Computed values

With r2SCAN, we obtain for Al1 Ni5(0 1 0) [Pmmn, #59] (film thickness 11.1 Å) a mean NN distance of 2.424 Å, a z_max − z_min of the slab's atomic positions of 9.782 Å and a shortest interatomic distance of 2.384 Å.